Sc2S3 (P-3m1) (at 300 K) was studied in r2SCAN+rVV10, where its frequency below which phonons contribute 50% of κ_L in 100 nm grains equals 90 cm^-1 and its frequency below which phonons contribute 90% of κ_L in 100 nm grains equals 189 cm^-1.
Within r2SCAN + spin-orbit coupling, electrons in LaMgAuP2 (P3m1) (remark: The undoped crystal's own electrons and holes change the coefficient by 10 μV/K or more up to 10¹⁸ per cm³ at 600 K and up to 10¹⁹ at 900 K, and the second set's often at heavier doping and lower temperature too. Those values hang on the gap, and on giving electrons and holes the same relaxation time. r2SCAN usually makes a gap too narrow. HSE06 gives these bands a gap of 0.81 eV) is found to have a Seebeck coefficient α for a doping density of 1e+18/cm³ at 900 K of -50 μV/K, a Seebeck coefficient α for a doping density of 1e+19/cm³ at 900 K of -348 μV/K, a Seebeck coefficient α for a doping density of 1e+20/cm³ at 900 K of -296 μV/K and a Seebeck coefficient α for a doping density of 1e+21/cm³ at 900 K of -129 μV/K.